Q: What does HSE06 on r2SCAN geometries give for an O atom (neighbours Ga at 1.84 Å (which has 4 O), Ga at 1.88 Å (5 O), Zn at 1.94 Å (5 O); 2.48 Å from the defect) at interstitial H (charge -1; as H on metal; nearest metals Ga at 1.7 Å, Ga at 1.8 Å, Ga at 2.7 Å, Ga at 2.9 Å and Zn at 3.2 Å) in amorphous In-Ga-Zn-O (In:Ga:Zn = 1:4:1) (remark: such values missed their lab check; a learned potential made the glass; usually not the lowest form at this charge)?
A: The ¹⁷O C_Q is 5.57 MHz and the η (EFG) is 0.65.

Q: What does LAK on r2SCAN geometries give for an O atom (bonded to 3 In and 1 Zn at 1.98 to 2.24 Å) in amorphous In-Ga-Zn oxide (In:Ga:Zn = 2:1:2) (defect-free, quenched sample 6) (remark: such values missed their lab check; a learned potential made the glass)?
A: The ¹⁷O C_Q is 1.34 MHz.

Task: estimate the r2SCAN meta-GGA result for an O atom (bonded to 1 In and 2 Ga; 3.41 Å from the defect) at an O vacancy with one H 2.1 Å away (charge -1; as H on metal; the missing O was bonded to 1 In and 2 Ga; the metals nearest to the vacant site are Ga at 1.4 Å, In at 1.7 Å, Ga at 2.5 Å, Ga at 3.4 Å and Ga at 3.4 Å) in amorphous ternary oxide containing indium and gallium in a mole ratio of 1 to 1 (remark: such values missed their lab check; a learned potential made the glass; the structure isn't a minimum in HSE06; metals trap two of the electrons, and in HSE06 such forms are almost never as stable as charge +1).
Answer: ¹⁷O C_Q 2.95 MHz and η (EFG) 0.56

Task: estimate the r2SCAN with semicore states result for an O atom (bonded to 1 In and 2 Ga at 1.85 to 2.34 Å) in amorphous In-Ga-Zn oxide (In:Ga:Zn = 1:3:2) (defect-free, quenched sample 6) (remark: such values missed their lab check; a learned potential made the glass).
Answer: ¹⁷O C_Q 5.15 MHz

Task: estimate the LAK on r2SCAN geometries result for an O atom (bonded to 1 In and 3 Zn; 2.56 Å from the defect) at an O vacancy with one H 2.8 Å away (charge -1; as H on metal; the missing O was bonded to 2 In and 1 Zn; the metals nearest to the vacant site are In at 1.8 Å, Zn at 1.9 Å, In at 2.5 Å, Zn at 2.7 Å and In at 3.6 Å) in amorphous ternary oxide containing indium and zinc in a mole ratio of 5 to 1 (remark: such values missed their lab check; a learned potential made the glass; it may ionize in a larger cell; metals trap two of the electrons, and in HSE06 such forms are almost never as stable as charge +1).
Answer: ¹⁷O C_Q 0.80 MHz

Task: estimate the HSE06 on r2SCAN geometries result for an O atom (bonded to 2 In, 1 Ga and 1 Zn; to 2 In and 2 Zn without the defect; 2.61 Å from the defect) at an O vacancy holding one H (charge -1; as H on metal; the missing O was bonded to 2 In and 2 Zn; nearest metals In at 1.6 Å, In at 2.0 Å, Zn at 2.1 Å, Zn at 3.2 Å and Zn at 3.5 Å) in amorphous In-Ga-Zn-O (In:Ga:Zn = 5:1:3) (remark: such values missed their lab check; a learned potential made the glass; metals trap two of the electrons, and in HSE06 such forms are almost never as stable as charge +1).
Answer: ¹⁷O C_Q -1.65 MHz

Task: estimate the LAK on r2SCAN geometries result for an O atom (bonded to 2 Ga and 1 Zn; 2.78 Å from the defect) at an O vacancy (charge 0; the missing O was bonded to 2 Ga and 1 Zn; nearest metals Ga at 1.5 Å, Ga at 1.6 Å, Zn at 3.3 Å, Ga at 3.3 Å and Ga at 3.5 Å) in amorphous Ga-Zn oxide (Ga:Zn = 2:1) (remark: such values missed their lab check; a learned potential made the glass).
Answer: ¹⁷O C_Q 5.10 MHz

Q: What does HSE06 on r2SCAN geometries give for an O atom (bonded to 2 In and 1 Ga; 3.51 Å from the defect) at an O vacancy (charge +2; the missing O was bonded to 3 In; nearest metals In at 1.8 Å, In at 2.1 Å, In at 2.5 Å, In at 3.3 Å and Ga at 3.3 Å) in amorphous ternary oxide containing indium and gallium in a mole ratio of 2 to 1 (remark: such values missed their lab check; a learned potential made the glass; includes a lasting rearrangement of the glass)?
A: The ¹⁷O C_Q is 4.31 MHz.

Task: estimate the r2SCAN with semicore states result for an O atom (bonded to 3 In and 1 Zn at 2.09 to 2.39 Å) in amorphous In-Ga-Zn-O (In:Ga:Zn = 3:2:1) (defect-free, quenched sample 6) (remark: such values missed their lab check; a learned potential made the glass; the sign means little, as η is near 1).
Answer: ¹⁷O C_Q -2.51 MHz

Task: estimate the r2SCAN with semicore states result for an O atom (bonded to 4 In at 2.11 to 2.26 Å) in amorphous ternary oxide containing indium and zinc in a mole ratio of 2 to 1 (defect-free, quenched sample 5) (remark: such values missed their lab check; a learned potential made the glass).
Answer: ¹⁷O C_Q 1.45 MHz

Q: What does r2SCAN with semicore states give for an O atom (bonded to 4 Zn at 1.87 to 2.27 Å) in amorphous ternary oxide containing gallium and zinc in a mole ratio of 1 to 5 (defect-free, quenched sample 6) (remark: such values missed their lab check; a learned potential made the glass)?
A: The ¹⁷O C_Q is -3.11 MHz.

Task: estimate the r2SCAN meta-GGA result for an O atom (bonded to 4 Zn; 3.46 Å from the defect) at interstitial H (charge -1; as a hydroxyl; nearest metals Zn at 2.6 Å, Zn at 2.6 Å, Zn at 2.6 Å, Ga at 2.7 Å and Zn at 2.7 Å) in amorphous In-Ga-Zn-O (In:Ga:Zn = 1:3:6) (remark: such values missed their lab check; a learned potential made the glass; metals trap two of the electrons, and in HSE06 such forms are almost never as stable as charge +1; includes a lasting rearrangement of the glass; the sign means little, as η is near 1).
Answer: ¹⁷O C_Q -2.20 MHz and η (EFG) 0.98

Q: What does r2SCAN with semicore states give for an O atom (bonded to 3 In and 1 Ga at 1.98 to 2.26 Å) in amorphous ternary oxide containing indium and gallium in a mole ratio of 3 to 1 (defect-free, quenched sample 6) (remark: such values missed their lab check; a learned potential made the glass)?
A: The ¹⁷O C_Q is -2.46 MHz.

Q: What does LAK on r2SCAN geometries give for an O atom (bonded to 3 Ga at 1.87 to 1.99 Å) in amorphous ternary oxide containing indium and gallium in a mole ratio of 1 to 5 (defect-free, quenched sample 4) (remark: such values missed their lab check; a learned potential made the glass)?
A: The ¹⁷O C_Q is 3.16 MHz.

Task: estimate the r2SCAN with semicore states result for an O atom (bonded to 4 In at 2.17 to 2.19 Å) in amorphous In2O3 (defect-free, quenched sample 7) (remark: such values missed their lab check; a learned potential made the glass; the sign means little, as η is near 1).
Answer: ¹⁷O C_Q 1.12 MHz

Task: estimate the HSE06 on r2SCAN geometries result for an O atom (bonded to 1 In and 3 Zn; 3.03 Å from the defect) at an O vacancy (charge +2; the missing O was bonded to 2 In and 2 Zn; nearest metals In at 2.2 Å, Zn at 2.2 Å, In at 2.4 Å, Zn at 2.5 Å and Zn at 3.2 Å) in amorphous ternary oxide containing indium and zinc in a mole ratio of 1 to 5 (remark: such values missed their lab check; a learned potential made the glass; the structure isn't a minimum in HSE06).
Answer: ¹⁷O C_Q -1.69 MHz